[HSE06] wurtzite zinc oxide [No. 186], pair made of In at the Zn position and Mg at the Zn position: total magnetisation (charge state +1) = 0 μB
[HSE06] 4H-SiC [P63mc], Mg on Si's site next to Sc on Si's site: total magnetisation (charge state -2) = 1 μB, total magnetisation (charge state -3) = 0 μB
[HSE06] ordered Hf₀.₅Zr₀.₅O₂ [No. 7], pair made of Al at the Zr position and W at the Hf position, ordered arrangement of the alloy atoms: total magnetisation (charge state +2) = 1 μB, total magnetisation (charge state +1) = 0 μB, total magnetisation (charge state 0) = 1 μB, total magnetisation (charge state -1) = 2 μB, total magnetisation (charge state -2) = 3 μB, total magnetisation (charge state -3) = 2 μB
[HSE06] monoclinic ZrO2 [P21/c], Nb on Zr's site next to interstitial O (remark: Nb_Zr–O_i(-3) is lower with its parts further apart; the host may rearrange around Nb_Zr–O_i(-3)): total magnetisation (charge state -3) = 2 μB